- substitutional P–V_Al pair diffusion along the Σ3 (112)[1-10] symmetric tilt grain boundary in CsCl-type RhAl: r²SCAN (remark: not checked against measurements) defect segregation energy with respect to bulk RhAl (negative = bound) -0.48 eV